First-principles data

## alpha-gold monoselenide [C2/m], r2SCAN structure, axes b < c < a
PBEsol results
remark: without dispersion, so weakly bound layers or chains may lie too far apart
ρ·λ (constant-MFP model, with ρ taken as 3/Tr σ): 90.2 ×10⁻¹⁶ Ω m²

## SiMe4 adsorbed on hydroxylated α-Al2O3(0001), with 15.3 bridging OH per nm², coverage 0.73 per nm², intact
r²SCAN+rVV10 results
net charge of the adsorbed species by Bader partitioning: 0.00 e
adsorption-induced vacuum level shift: 0.25 eV

## wurtzite GaN [P63mc], Mn on Ga's site next to a vacancy of Ga, net spin 3 μB at charge -2 and 4 μB at charge -3
HSE06 results
remark: such values missed their lab check
Franck–Condon relaxation energy in charge state -2 after a vertical transition from charge state -3: 0.61 eV
HR factor, q = -2, starting at the q = -3 geometry: 12
effective vibrational quantum ħΩ at charge -2 along the generalized coordinate Q between charge states -2 and -3: 44 meV
Franck–Condon relaxation energy in charge state -3 after a vertical transition from charge state -2: 0.71 eV
HR factor, q = -3, starting at the q = -2 geometry: 15
effective vibrational quantum ħΩ at charge -3 along the generalized coordinate Q between charge states -2 and -3: 43 meV

## molybdenum interstitial in amorphous La₂O₃, charge +5, Fermi level at mid-gap, mean over cells' lowest sites
PBEsol on r²SCAN geometries results
remark: not checked against measurements; a learned potential made the glass; the glass settled further in some cells; this method may prefer other sites
solution energy with respect to elemental bulk Mo: 0.29 eV
incorporation energy relative to an isolated Mo atom: -6.83 eV

## the Σ17 (223) twin boundary in B20 CoSi
PBEsol results
remark: not checked against measurements; a lower structure may exist
GB energy: 1.554 J/m2

## 4H-silicon carbide [P6₃mc], carbon self-interstitial (Cᵢ), 4H polytype, charge 0, spin 1, about Cs symmetry, nucleus: Si with 4 C at 1.78 to 1.88 Å, 1.78 Å from the atom with the most spin, mean of 2 alike
DD-PBE0 on HSE06 geometries results
atomic spin population (Voronoi partitioning): 0.050 electrons

## the reaction CHNH* → HCN* + H* on W(110)
RPBE//rev-vdW-DF2 results
remark: not checked against measurements
reaction energy with each species adsorbed separately: -0.78 eV

## wurtzite AlN co-doped with 4.17% C and 4.17% O on the anion sublattice, stress-free, Al48C2N44O2 cell
r²SCAN+rVV10 results
effective coordination number (ECN) of C: 4.0
mean bond length of carbon atoms: 1.893 Å

## H atom transfer from adsorbed CH₃NCH₂ to the Al-terminated θ-CuAl₂(001) surface, leaving CH₃NCH*
r²SCAN+rVV10//rev-vdW-DF2 results
remark: the same calculation in rev-vdW-DF2 missed its lab check
activation energy from the adsorbed reactant: 1.33 eV
transition-state energy referenced to the vapour-phase reactant: -1.34 eV

## β-Si3N4(0001) with 6.0 NH2 and 6.0 NH per nm², band of the symmetric N-H stretch of hydrogen-bonded NH2 bonded to Si (one mode per cell) at the reacting site after the step N-H* + MoF6 → N-MoF5* + HF, 1.5 nm² cell
rev-vdW-DF2 results
remark: not checked against measurements; the product may have lower forms
infrared intensity per cell for polarization perpendicular to the surface: 2.8 km/mol

## amorphous phase of InGaZnO₄ (3 K/ps quench), O atom (bonded to 1 In, 1 Ga and 2 Zn; 2.79 Å from the defect) at interstitial H (charge -1; as H on metal; nearest metals Zn at 1.7 Å, In at 1.8 Å, In at 2.8 Å, Ga at 3.3 Å and Zn at 3.5 Å)
HSE06 on r²SCAN geometries results
remark: such values missed their lab check; a learned potential made the glass; usually not the lowest form at this charge
nuclear quadrupole coupling constant C_Q of ¹⁷O: -3.10 MHz

## LuPb₃ [Pm3̄m]
RPBE + Boltzmann transport with electron-phonon scattering results
remark: the same calculation in r2SCAN missed its lab check on Hall coefficients for a constant mean free path
low-field ordinary Hall constant at 295 K (positive if hole-like): 1.22 ×10⁻¹⁰ m³/C
phonon-limited μ_H(295 K): 3.2 cm²/(V s)

## clean Cu(111) surface, inhibitor layer of trimethoxy(propyl)silane (bound by Si(nPr)(OMe)3 → SiC6H15O3* + ½ H2), 1.48 nm² cell
RPBE//r²SCAN+rVV10 results
remark: r2SCAN+rVV10 missed its lab check on layers' densities and losses; this layer may not form
stepwise reaction energy per added molecule for a coverage increase from 0 to 0.7 molecules/nm²: 2.03 eV
stepwise reaction energy per added molecule for a coverage increase from 0.7 to 1.3 molecules/nm²: 2.12 eV

## antiparallel HfSe₂ homobilayer with the stacking sequence AbC AcB, under a vertical pressure of 2 GPa, sites lettered from the bottom, anions in capitals
rev-vdW-DF2 results
remark: not checked against measurements; sensitive to the choice of valence shells
van der Waals gap (distance between facing atomic planes): 2.886 Å

## diamond cubic silicon, monovacancy (V_Si), charge -1, spin 1/2, about C2v symmetry, nucleus: Si with 4 Si at 2.36 to 2.37 Å, 6.12 Å from the atom with the most spin, mean of 2 alike
r²SCAN on HSE06 geometries results
remark: not the lowest state that a search found; the ground state is unsure
atomic spin population (Voronoi partitioning): 0.014 electrons

## β-gallia [C2/m], helium diffusing interstitially, path: the lowest for long-range travel along one line, charge 0
r2SCAN results
remark: not checked against measurements
diffusion barrier at -1.5% volume change under isotropic (hydrostatic) strain: 0.648 eV
diffusion barrier at +1.5% volume change under isotropic (hydrostatic) strain: 0.574 eV
E_m at -2% biaxial (001) in-plane strain: 0.698 eV
E_m at +2% biaxial (001) in-plane strain: 0.530 eV
E_m under [100] uniaxial stress at -1% strain: 0.627 eV
E_m under [100] uniaxial stress at +1% strain: 0.590 eV